Within r2SCAN, BaInPd (P-62m) is found to have a D(E) averaged from about 0.2 eV below to about 0.2 eV above E<sub>F</sub> of 0.613 states/eV per atom.
A (0001)-oriented film of Ag<sub>3</sub>Mg (about 7 Å thick, with cadmium in place of the outermost silver) was studied in HISS, where its D(E) averaged from about 0.2 eV below to about 0.2 eV above E<sub>F</sub> equals 0.369 states/eV per atom.
The (001) surface of Pd2Zn3Al2 (C2/m) (12.6 Å film) was studied in vdW-DF-cx, where its D(E) averaged from about 0.2 eV below to about 0.2 eV above E<sub>F</sub> equals 0.402 states/eV per atom.
The (001) surface of Si3C (Cmcm) (8.3 Å film) was studied in r2SCAN+rVV10, where its D(E) averaged from about 0.2 eV below to about 0.2 eV above E<sub>F</sub> equals 0.445 states/eV per atom.
Within MVS, AuCaSrZn (Amm2) is found to have a D(E) averaged from about 0.2 eV below to about 0.2 eV above E<sub>F</sub> of 0.637 states/eV per atom and an average electron speed at the Fermi level of 4.523 10⁵ m/s.
A (1 1 1) slab of PdZn<sub>3</sub> (Pm-3m) (6.6 Å thin film) was studied in LDA (remark: doubtful), where its D(E) averaged from about 0.2 eV below to about 0.2 eV above E<sub>F</sub> equals 0.414 states/eV per atom.
Within r2SCAN+SOC, the (110) surface of Ca2Bi3 (C2/m) (12.0 Å film) is found to have a D(E) averaged from about 0.2 eV below to about 0.2 eV above E<sub>F</sub> of 0.484 states/eV per atom.
A (0 1 0) slab of AlCoLa (P2<sub>1</sub>/c) (8.8 Å thin film) was studied in SCAN+rVV10, where its D(E) averaged from about 0.2 eV below to about 0.2 eV above E<sub>F</sub> equals 0.654 states/eV per atom.
The (100) surface of Cu2GeSeTe2 (Imm2) (8.5 Å film) was studied in LDA (remark: doubtful), where its D(E) averaged from about 0.2 eV below to about 0.2 eV above E<sub>F</sub> equals 0.369 states/eV per atom.
A (0 1 0) slab of GeSi<sub>3</sub>W<sub>2</sub> (Amm2) (9.1 Å thin film) was studied in optB88-vdW (remark: doubtful), where its D(E) averaged from about 0.2 eV below to about 0.2 eV above E<sub>F</sub> equals 0.482 states/eV per atom.
Cu<sub>2</sub>LaNi (R3m) was studied in r2SCAN, where its D(E) averaged from about 0.2 eV below to about 0.2 eV above E<sub>F</sub> equals 0.508 states/eV per atom and its average electron speed at the Fermi level equals 3.815 10⁵ m/s.
Within LDA, Ta2Cr (I4/mmm) is found to have a D(E) averaged from about 0.2 eV below to about 0.2 eV above E<sub>F</sub> of 1.157 states/eV per atom and an average electron speed at the Fermi level of 3.811 10⁵ m/s.
AgMo<sub>6</sub> (Fmmm) was studied in BEEF-vdW, where its D(E) averaged from about 0.2 eV below to about 0.2 eV above E<sub>F</sub> equals 0.638 states/eV per atom.
A (1 0 0) slab of NiPt<sub>2</sub>Zn (I4/mmm) (9.7 Å thin film) was studied in LDA, where its D(E) averaged from about 0.2 eV below to about 0.2 eV above E<sub>F</sub> equals 1.010 states/eV per atom, its electron spin polarization in an energy window around E<sub>F</sub> equals -54.63 % and its highest spin magnetic moment among all atomic sites equals 0.704 μ_B.
A (1 0 0) slab of Fe<sub>10</sub>Si (C2/m) (9.9 Å thin film) was studied in PBEsol, where its D(E) averaged from about 0.2 eV below to about 0.2 eV above E<sub>F</sub> equals 0.984 states/eV per atom, its electron spin polarization in an energy window around E<sub>F</sub> equals -14.05 % and its highest spin magnetic moment among all atomic sites equals 2.859 μ_B.
The (100) surface of Au2Cu2Sn (P4/mbm) (3.5 Å film) was studied in LDA (remark: doubtful), where its D(E) averaged from about 0.2 eV below to about 0.2 eV above E<sub>F</sub> equals 0.284 states/eV per atom.
A (010)-oriented film of Ru<sub>2</sub>V<sub>3</sub>W (t<sub>film</sub> ≈ 13 Å, surface ∥ parent {110}_cubic) was studied in HSEsol, where its D(E) averaged from about 0.2 eV below to about 0.2 eV above E<sub>F</sub> equals 0.466 states/eV per atom.
Within LDA, Al<sub>3</sub>Ge<sub>2</sub>Mg<sub>3</sub>Zn (P-62m) is found to have a D(E) averaged from about 0.2 eV below to about 0.2 eV above E<sub>F</sub> of 0.243 states/eV per atom.
Within HSE06, the (110) surface of TaNbMo2 (P4/mmm) (4.5 Å film) is found to have a D(E) averaged from about 0.2 eV below to about 0.2 eV above E<sub>F</sub> of 0.942 states/eV per atom.
A (11-20) slab of Al<sub>2</sub>MoN<sub>2</sub>Zr<sub>3</sub> (P3m1) (6.4 Å thin film) was studied in LDA, where its D(E) averaged from about 0.2 eV below to about 0.2 eV above E<sub>F</sub> equals 0.670 states/eV per atom.
Within HISS, a (1 1 0) slab of IrNiScY (F-43m) (4.6 Å thin film) is found to have a D(E) averaged from about 0.2 eV below to about 0.2 eV above E<sub>F</sub> of 0.636 states/eV per atom.
Within HSE06, a (101)-oriented film of Ag<sub>4</sub>RuY<sub>5</sub> (thickness ≈ 10 Å, indices referred to the ordered cell, Au substituted for the outermost Ag) is found to have a D(E) averaged from about 0.2 eV below to about 0.2 eV above E<sub>F</sub> of 0.663 states/eV per atom.
Within rVV10+SOC, a sheet of MnS2 (R-3m) (1 layer) is found to have a D(E) averaged from about 0.2 eV below to about 0.2 eV above E<sub>F</sub> of 0.285 states/eV per atom, a highest spin magnetic moment among all atomic sites of 2.846 μ_B and a largest magnitude of the atomic orbital moment μ<sub>L</sub> of 0.001 μ_B.
Within PBEsol, a (1 1 0) slab of MoTi<sub>5</sub>Zn<sub>4</sub> (P4/mmm) (6.7 Å thin film) is found to have a D(E) averaged from about 0.2 eV below to about 0.2 eV above E<sub>F</sub> of 1.160 states/eV per atom.